DFT results

antimony tribromide in P-1, at 4 GPa by rVV10 → maximum distance from Br to its first-shell neighbors 2.825 Å, dilatation ΔV/V -14.60 %
BaHBrCl in Pm, at 4 GPa by HSE06 → maximum distance from Br to its first-shell neighbors 3.716 Å, dilatation ΔV/V -10.68 %